alpha-SnF<sub>2</sub>, neutral Sn monovacancy (3-fold site), 48-atom cell by DD-RSH-CAM -> calculated widest DOS gap near the Fermi level E<sub>F</sub> 4.995 eV, calculated energy separation between the highest filled and lowest empty states 4.995 eV
tetragonal AgHg<sub>2</sub>AlSe<sub>4</sub> [I-42m], Zn-on-Hg substitution, 1 in 8 by r2SCAN -> calculated widest DOS gap near the Fermi level E<sub>F</sub> 0.539 eV, calculated energy separation between the highest filled and lowest empty states 0.539 eV
monoclinic GaAl<sub>5</sub>As<sub>4</sub>Sb<sub>2</sub> [P2], Sn-on-Al substitution (site 1 of 3), 1 in 10 by r2SCAN -> calculated widest DOS gap near the Fermi level E<sub>F</sub> 0.603 eV, calculated energy separation between the highest filled and lowest empty states 0.000 eV
AlICl6 [P21] by rVV10 -> calculated widest DOS gap near the Fermi level E<sub>F</sub> 2.004 eV, calculated energy separation between the highest filled and lowest empty states 2.004 eV